Q: What does r2SCAN+rVV10 give for the reaction O-H* + AsCl3 → O-AsCl2* + HCl (first ligand exchange) on hydroxylated α-Al2O3(0001), with 15.3 bridging OH per nm² (periodic cell with a 1.37 nm² cross section)?
A: The newly formed As–O bond distance in the final state is 1.74 Å.